{"compound": "Mg4NiO5 (101)", "space_group": "C2/m", "system": "top layer Mg4NiO5, then Mg4NiO5, from the bulk band edges", "method": "r2SCAN+U", "ionisation energy [eV]": 4.98}
{"compound": "ordered ZnTe0.5Se0.5 (001)", "space_group": "I-42d", "system": "top layer half a layer of Zn, then TeSe, from the bulk band edges", "method": "HSE06", "ionisation energy [eV]": 5.61}